Computed values

Compound; Symmetry; Case; Theory; D(E) averaged from about 0.2 eV below to about 0.2 eV above E_F [states/eV per atom]
Ni₃Sn₄ intermetallic; R-3m, no. 166; (10-11) surface, d_slab = 10.5 Å; BEEF-vdW; 0.542